Computed values

A Zn atom (bonded to 4 O; 2.72 Å from the defect) at an O vacancy holding two H (charge 0; as two H on metals; the missing O was bonded to 2 In and 2 Zn; nearest metals Zn at 1.9 Å, In at 2.2 Å, In at 2.5 Å, Zn at 2.7 Å and Zn at 3.6 Å) in amorphous In-Zn oxide (In:Zn = 1:5) was studied in HSE06 on r2SCAN geometries (remark: such values missed their lab check; a learned potential made the glass), where its ⁶⁷Zn quadrupolar coupling constant C_Q equals -20.5 MHz.

The reaction N(surface) + 3 HF(g) → 3 F(surface) + NH3(g) on GaN(0001), with three F for every four top Ga atoms, after replacing 3.8 N per nm² by 3 F each (1.05 nm^2 surface supercell) was studied in rev-vdW-DF2//r2SCAN+rVV10 (remark: not checked against measurements; a rebuilt layer, which a real surface needn't reach; the polar slab has an unscreened field), where its integral reaction energy at this coverage, averaged from zero coverage equals -2.22 eV and its interval-averaged reaction energy (coverage from 2.9/nm² to the current coverage) equals -1.69 eV.

a free-standing (100) slab of antipolar orthorhombic (Pbca) HfO2 with 5 cation layers (clean slab, indexed to a 10.0 × 5.2 × 5.0 Å bulk cell) was studied in LDA on r2SCAN+rVV10 geometries (remark: not checked against measurements; it may have no barrier to the lower form; only metastable), where its surface energy per unit area (mean of both faces) equals 2.32 J/m², its energy measured from that of the bulk P21/c monoclinic structure equals 789.0 meV per cation and its magnitude of the vacuum-level step across the film equals 0.20 eV.

a single Zn adatom on clean NiSi(010) (Pnma setting with b as the shortest axis) was studied in RPBE (remark: the same calculation in r2SCAN+rVV10 missed its lab check on metal adatoms; probably depends on the cell's size; the thin slab distorts; the surface is metastable, as it has a lower form), where its energy of adsorption from the free atom (negative for stable adsorption) equals -1.172 eV.